Task: estimate the ωB97M-V/SMD//B3LYP-D4 result for the aqueous cleavage of the B-O bond of BF2-OSi(OH)3 (a cluster model of borosilicate glass) by water (3 further explicit waters, in pure water, associative path) (remark: this method missed its lab check; the change with temperature is unreliable).
Answer: free energy of activation ΔG_act (80 °C, max. rise from reactants or any prior minimum) 42.8 kJ mol⁻¹, log10 of the Eyring rate constant per bond (s⁻¹) in pure water at 80 °C 6.5, free energy of activation ΔG_act (160 °C, max. rise from reactants or any prior minimum) 42.0 kJ mol⁻¹ and log10 of the Eyring rate constant per bond (s⁻¹) in pure water at 160 °C 7.9

Task: estimate the ωB97M-V//ωB97X-D3(BJ) result for the gas-phase dissociation HfCp2(OMe)2 → HfCp2(OMe) + OCH3 (remark: not checked against measurements).
Answer: ΔE_diss(0 K) 4.31 eV

Q: What does harmonic transition-state theory on RPBE//rev-vdW-DF2 give for the surface reaction CH3C(CH2)(CH3)NH2_ads → CH3C(CH)(CH3)NH2_ads + H_ads on single-crystal Ni(111)?
A: The log10(k1/s⁻¹), forward step, T = 200 °C is 9.0, the log10(k1/s⁻¹), forward step, T = 300 °C is 9.8, the log10(k1/s⁻¹), forward step, T = 400 °C is 10.3 and the base-10 logarithm of the per-site reverse rate constant in s⁻¹ at 300 °C and unit coverages is 7.5.

Task: estimate the harmonic transition-state theory on optB88-vdW//rev-vdW-DF2 result for the reaction CCHCHCHCC* + O* → CCHCCHCC* + OH* on Ru(10-15) (remark: the same calculation in rev-vdW-DF2 missed its lab check on barriers; the barrier may be too low, as DFT didn't follow the whole path; the barrier may be far too high, as the path may not begin at the reactant's lowest pose).
Answer: log10 k_fwd (s⁻¹ per site, unit coverages) at 200 °C -11.8, log10 k_fwd (s⁻¹ per site, unit coverages) at 300 °C -7.3, log10 k_fwd (s⁻¹ per site, unit coverages) at 400 °C -4.2 and base-10 logarithm of the per-site reverse rate constant in s⁻¹ at 300 °C and unit coverages 0.5

Task: estimate the transition-state theory on r2SCAN+rVV10 result for dicarbonyl(methylcyclopentadienyl)(nitrosyl)molybdenum adsorbed on NH2/NH-terminated amorphous Si3N4 (4.3 NH2/nm², 4.3 NH/nm²) (surface cell area 1.16 nm², p = 10 Pa) (remark: not checked against measurements; one patch of a glass that a learned potential made; the slab has a lower form).
Answer: common logarithm of the fraction of sites occupied by the intact molecule at equilibrium at 250 °C, disregarding reactions -6.6

Task: estimate the transition-state theory on rev-vdW-DF2//r2SCAN+rVV10 result for the reaction Ru(EtCp)2 → C14H17Ru* + H* (by C-H scission; Ru(EtCp)2 = bis(ethylcyclopentadienyl)ruthenium) at a full inhibitor layer of acetic acid (bound by AcOH → C2H3O2* + ½ H2; 6.8 per nm²), less one molecule per cell, on bare cobalt(0001) (surface cell area 1.47 nm², p = 10 Pa) (remark: not checked against measurements; assumes that the H is carried off; with estimated vibrations).
Answer: log₁₀ of the net reaction rate per surface site (s⁻¹) at 150 °C, side reactions ignored -8.9, log₁₀ of the net reaction rate per surface site (s⁻¹) at 250 °C, side reactions ignored -7.4 and log₁₀ of the net reaction rate per surface site (s⁻¹) at 350 °C, side reactions ignored -6.4

Q: What does r²SCAN give for an In atom (neighbours O at 2.10, 2.12, 2.17, 2.18, 2.18 and 2.35 Å; nearest metal In at 3.03 Å) in amorphous In-Ga-Zn oxide (In:Ga:Zn = 4:1:1) (defect-free, quenched sample 3) (remark: not checked against measurements; a learned potential made the glass)?
A: The initial-state chemical shift of the In 1s binding energy from its mean in the defect-free film is -0.09 eV.

Task: estimate the HISS result for O_i near the a-HfO2/a-InGaZn4O7 interface (7.1 Å into the amorphous InGaZn4O7 from interface 1, bonded to 1 In + 1 O + 1 Zn at charge 0, bonded to 1 Ga + 1 In + 1 Zn at charge -2, Fermi level at the VBM of amorphous InGaZn4O7, against O2 molecules) (remark: one site in one model; the defect moves or rebonds away from this site; not converged with the cell's size; not checked against measurements).
Answer: ΔEf, charge state -2 5.20 eV